DFT results

| compound | symmetry | theory | absorption of a small sphere in water (400 to 700 nm) [μm²/μm³] | absorption of a small sphere in water (700 to 1350 nm) [μm²/μm³] |
|---|---|---|---|---|
| YNiSn | P-62m | r2SCAN | 13 | 3.6 |
| TmIrSn | P-62m | r2SCAN | 11 | 7.5 |
| FeNi6As | P4/mmm | r2SCAN | 14 | 3.0 |
| NdZn2 | Imma | r2SCAN | 20 | 5.6 |